{"compound": "Zr2VSi2", "space_group": "P4/mbm, no. 127", "method": "MACE-MPA-0 (machine-learned potential)", "formation energy [eV atom⁻¹]": -0.77}
{"compound": "FeNiGe", "space_group": "P-62m", "method": "DFT-r2SCAN", "formation energy [eV atom⁻¹]": -0.08}
{"compound": "Ru4Ir5", "space_group": "I4/mmm, no. 139", "method": "DFT-r2SCAN", "formation energy [eV atom⁻¹]": -0.03}
{"compound": "SrCuSF", "space_group": "P4/nmm, no. 129", "method": "DFT-HSE06", "formation energy [eV atom⁻¹]": -2.25}
{"compound": "Ir2AuZn3", "space_group": "P4/mmm, no. 123", "method": "r2SCAN+SOC", "remark": "doubtful: it includes the strain energy of another functional's geometry", "formation energy [eV atom⁻¹]": -0.21}
{"compound": "YNi2In", "space_group": "R-3m", "method": "MACE-MPA-0 (machine-learned potential)", "formation energy [eV atom⁻¹]": -0.37}
{"compound": "Mn8N", "space_group": "Fm-3m", "method": "PET-OMat-S (machine-learned potential)", "formation energy [eV atom⁻¹]": -0.16}
{"compound": "ScZrGe", "space_group": "P4/nmm, no. 129", "method": "GAM", "formation energy [eV atom⁻¹]": -0.44}
{"compound": "HfTaNb2S8", "space_group": "C2/m, no. 12", "method": "MS0", "remark": "doubtful: it includes the strain energy of another functional's geometry", "formation energy [eV atom⁻¹]": -1.16}
{"compound": "VCo5", "space_group": "C2/m, no. 12", "method": "SevenNet-0 (machine-learned potential)", "formation energy [eV atom⁻¹]": -0.12}
{"compound": "CsGaCl3", "space_group": "P-1, no. 2", "method": "DFT-PBEsol", "formation energy [eV atom⁻¹]": -1.56}
{"compound": "Sr2PtNiO6", "space_group": "R-3, no. 148", "method": "DFT-r2SCAN", "formation energy [eV atom⁻¹]": -1.71}
{"compound": "Mg2Zn2Te3Se", "space_group": "Pm", "method": "DFT-r2SCAN", "formation energy [eV atom⁻¹]": -0.87}
{"compound": "BaSr2Zn", "space_group": "P4/mmm, no. 123", "method": "DFT-r2SCAN", "formation energy [eV atom⁻¹]": -0.07}
{"compound": "BeZn3SeTe3", "space_group": "Cm, no. 8", "method": "DFT-HSE06", "formation energy [eV atom⁻¹]": -0.62}
{"compound": "VFeNiZn3", "space_group": "I4/mmm, no. 139", "method": "SevenNet-l3i5 (machine-learned potential)", "formation energy [eV atom⁻¹]": -0.05}